* wurtzite ZnO in P63mc, hexagonal: r²SCAN+rVV10 with independent particles and HSE06's gap, at 589 nm birefringence Δn at 589 nm for a photon energy below the direct gap 0.003, refractive index at 589 nm (for photon energies below the direct gap) 2.05
* InSn2Cl5 (indium tin chloride) in I4/mcm, tetragonal: r²SCAN+rVV10 with independent particles and HSE06's gap, at 589 nm birefringence Δn at 589 nm for a photon energy below the direct gap 0.094, refractive index at 589 nm (for photon energies below the direct gap) 2.36
* TiNbSbO6 in C2, monoclinic: r²SCAN with independent particles and HSE06's gap, at 589 nm birefringence Δn at 589 nm for a photon energy below the direct gap 0.112, refractive index at 589 nm (for photon energies below the direct gap) 2.47
* BaTeO3 in P21/m, monoclinic: r²SCAN with independent particles and HSE06's gap, at 589 nm birefringence Δn at 589 nm for a photon energy below the direct gap 0.170, refractive index at 589 nm (for photon energies below the direct gap) 1.99